## *MoOBr2 → *MoBr2 + *O over Mo(321)
rev-vdW-DF2 results
remark: this method puts whole depositions too far uphill; a pose with a barely broken bond is lower
energy of reaction with all species adsorbed separately: -0.61 eV